Calculated properties

4H-silicon carbide, (Va_C + P_Si) complex, 4H polytype, charge +2, C3v symmetry / PBEsol at r2SCAN's lattice / mean distance from P to 3 C neighbours (for the defect's P): 1.817 Å